First-principles data

With GGA-PBEsol, we obtain for Fe<sub>2</sub>Co<sub>7</sub> (space group P-62m, No. 189) a magnetic moment of 1.70 μB/atom. Calculations on Fe<sub>7</sub>Co<sub>3</sub>PdNi<sub>3</sub> (space group P4mm, No. 99) (under +5.4% shear between [001] and [100]) with rVV10 yield a magnetic moment of 1.80 μB/atom. With r²SCAN+rVV10, we obtain for Mo<sub>2</sub>TiSe<sub>6</sub> (space group P-31m, No. 162) (in the Zr<sub>2</sub>TiSe<sub>6</sub> lattice) a magnetic moment of 0.44 μB/atom. With r²SCAN, we obtain for Co21Ga2B6 (space group Fm-3m) (at 2 GPa) a magnetic moment of 0.88 μB/atom. With HISS, we obtain for CrTl (space group Fd-3m, No. 227) a magnetic moment of 0.00 μB/atom. With DFT-LDA, we obtain for VSn<sub>2</sub>SSe<sub>5</sub> (space group P3m1, No. 156) a magnetic moment of 0.12 μB/atom. In experiments on unstrained SrRuO3 (orthorhombic), the saturation moment per atom is 0.28 μB (low temperature). With r²SCAN, we obtain for SrRuO<sub>3</sub> (space group Imma, No. 74) (biaxially strained by +1% in the (010) plane) a magnetic moment of 0.40 μB/atom. With HSEsol, we obtain for IrNi<sub>5</sub> (space group P-62m, No. 189) a magnetic moment of 0.82 μB/atom. Calculations on Fe<sub>2</sub>Co<sub>2</sub>Cu<sub>5</sub>Au<sub>3</sub> (space group Cm, No. 8) (biaxially strained by -1.5% in the (001) plane) with HSE yield a magnetic moment of 0.86 μB/atom. With GGA-PBEsol, we obtain for CoAl (space group P2<sub>1</sub>3, No. 198) (in the PtAl lattice) a magnetic moment of 0.42 μB/atom. With r²SCAN, we obtain for MnCuCo₄Sn₂ (space group No. 123) (ε_biax = +0.75% in the (001) plane) (remark: doubtful: it relaxed to a cell whose proportions differ from the given one's by over 8%) a magnetic moment of 0.98 μB/atom. Calculations on ThCr2Si2-type NpCo<sub>2</sub>Si<sub>2</sub> with WC (remark: not the ground state) yield a magnetic moment of 0.75 μB/atom. With mBEEF, we obtain for AgFe<sub>2</sub>SbTe<sub>4</sub> (space group Aem2, No. 39) a magnetic moment of 0.04 μB/atom. With r²SCAN, we obtain for YFeCd5 (space group P4/mmm) (remark: not the ground state) a magnetic moment of 0.00 μB/atom. With GGA-PBEsol, we obtain for Ag4Ni5 (space group I4/mmm) a magnetic moment of 0.26 μB/atom. Calculations on MnFeCo<sub>4</sub>Ga<sub>2</sub> (space group R-3m, No. 166) (R-3m configuration, 100% heteroatomic pairs) with GGA-PBEsol yield a magnetic moment of 1.14 μB/atom.